Task: estimate the r2SCAN meta-GGA result for a Si dangling bond (backed by three O) with added O near the interface of SiO2 on the polar faces of 4H-SiC (4.6 Å into the amorphous SiO2 from interface 1, the Si face, (0001), of 4H-SiC against SiO2) (remark: one site in one model; a lower structure may be missing; the passivant also bonds to other atoms; the same calculation in HSE06 missed its lab check).
Answer: transition level above valence band of 4H-SiC (0/-1) 0.10 eV